Simulation summary

- Ta2Te3S, sheet: revPBE DOS within ~0.4 eV of E_F 0.649 states/eV per atom
- TiPS3 (R-3, no. 148), two-dimensional structure, 3 layers: LDA computed energy band gap 0.0 eV
- BaLaFe2O6 (Fm-3m, no. 225): r²SCAN (remark: doubtful: the cell and its end members may not have kept one structure) mixing energy relative to BaFeO3 and LaFeO3 in the Pm-3m structure -38.74 meV/atom
- rutile-type ZrO2 (P4_2/mnm, no. 136), neutral V(O) defect, 24-atom cell, O-rich: PBEsol ΔE_f 6.8 eV
- WMo2Ge4Si2 (C2/m, no. 12): PBEsol formation energy -0.3 eV per atom
- MoSi3C4 (P3m1): PBE (remark: without LO-TO splitting) maximum zone-center phonon frequency (no LO-TO splitting) 819 1/cm
- HfNbV2O8 (Pmmm, no. 47): LDA (remark: doubtful: it includes the strain energy of another functional's geometry) mixing energy relative to HfV3O8 and HfNb3O8 in the Pmmm structure -31.16 meV/atom
- α-SnO, neutral Sn(i) defect, 32-atom cell, Sn-rich: LDA (remark: doubtful: it includes the strain energy of another functional's geometry) ΔE_f 3.6 eV
- 10H-PbI2 (P3m1, no. 156), two-dimensional structure, 3 layers: PBEsol EA 4.0 eV
- Be2LaYO5 (Cc, no. 9): PBEsol (remark: doubtful) m_h* (harmonic average over directions) 1.540 m_e
- TiNbSi4 (P2_1/m, no. 11): WC cell volume per atom 14 Å^3/atom
- ordered Sc0.5Al0.5N(1 1 0) surface (P4/mmm, no. 123), 6.5 Å film: rev-vdW-DF2 (remark: doubtful: it includes the strain energy of another functional's geometry) surface energy 1.3 J/m2
- Na4Li2MnCl8 (I4/mmm), neutral Na-on-Li antisite, 30-atom cell, from the pure elements: r²SCAN (remark: doubtful: it includes the strain energy of another functional's geometry) ΔE_f -0.3 eV
- beta-KBiS2(11-20) surface, 8.3 Å film: PBE mean nearest-neighbour distance 2.736 angstrom, separation of the film's two opposite outermost atomic planes 6.866 angstrom, minimum distance between any two atoms 2.575 angstrom
- H2FeO2, Mn(Fe) defect in a sheet, 1 in 7: r²SCAN (remark: doubtful: the cells may differ in a second way, such as a distortion that only some of them made, so their differences needn't come from the stated change) lattice parameter a 3.092 angstrom, separation of the outermost nuclei along the surface normal 4.951 angstrom, doped-site bond distance d_avg, averaged over the 6 nearest neighbours 2.162 angstrom, relative change in area per atom -8.266 %
- HfGeSi4N8 (I-4, no. 82), neutral H(i) defect, 28-atom cell, from the pure elements: PET-OMat-S (machine-learned potential) ΔE_f 0.6 eV
- Ge4Si3C(0 1 0) surface (Cm, no. 8), 5.6 Å film: SCAN DOS within ~0.2 eV of E_F 0.117 states/eV per atom
- HfZrCN (P3m1, no. 156), Ti(Hf) defect, 1 in 9: SevenNet-0 (machine-learned potential) substitution energy E_sub 0.4 eV
- Al3As2Sb (I-4m2, no. 119), neutral Al(i) defect, 30-atom cell, from the pure elements: PBE (remark: doubtful: it includes the strain energy of another functional's geometry) ΔE_f 2.6 eV
- ZrTiO4 (C2/m), (001) surface, 19.4 Å film: PBEsol EA 5.3 eV
- rock-salt PbTe (Fm-3m): HSE06 computed energy band gap 1.2 eV; vs measured: band gap 0.31 eV (direct)
- Li4SiO4 (Cmcm): rigid-ion Morse (force field) K_0 120 GPa
- LaTaO4 (Cmc21), (010) surface, 15.0 Å film: PBE computed energy band gap 3.4 eV
- Li2CrO3(0 1 0) surface (Cc, no. 9), 12.7 Å film: PBE surface energy 0.7 J/m2